Formula, System, Method, Calculated band gap E_g [eV], expt.
beta-plumbic oxide, +1.5% [001]/[110] shear strain, DFT (r2SCAN), 0.00, "unstrained PbO2 (β, P42/mnm): optical gap = 1.7 eV"